First-principles data

When the aqueous cleavage of the Ge-Si bond of Ge(SiH3)(OH)2-SiH3 (a cluster model of SiGe) by OH⁻ (4 further explicit waters, etchant at 1 mol/L, associative path) is calculated with ωB97M-V/C-PCM//B3LYP-D4 (remark: this method missed its lab check), the G(reactant complex) − G(separated reactants) at 25 °C is -0.2 kJ mol⁻¹, the free energy of TS1 (Ge–O formation with H transfer) relative to the isolated reactants at 25 °C is 20.1 kJ mol⁻¹, the ΔG for forming the first intermediate, an adduct, from the separate reactants at 25 °C is 10.3 kJ mol⁻¹, the Gibbs free energy of TS2 (Ge–Si bond cleavage) relative to the separated reactants at 25 °C is 59.8 kJ mol⁻¹, the Gibbs energy of the 2nd intermediate with respect to the infinitely separated reactants at 25 °C (bond ruptured, new group attached to the centre) is 55.5 kJ mol⁻¹ and the free energy of the H-transfer transition state TS3 relative to the isolated reactants at 25 °C is 63.7 kJ mol⁻¹.